Crystal	Case	Functional	Remark	F–B bond length [angstrom]	Height above the topmost non-hydrogen atom of the adsorbate-free surface [angstrom]
aminated monoclinic HfO₂(001) (bridging NH₂: 3.8 nm⁻², bridging OH: 3.8 nm⁻²)	F atom (bonded to B) of intact adsorbed BF3, adsorbed at a surface density of 0.95 × 10¹⁴ per cm²	r2SCAN+rVV10	the surface is metastable, as it has a lower form	1.36	2.0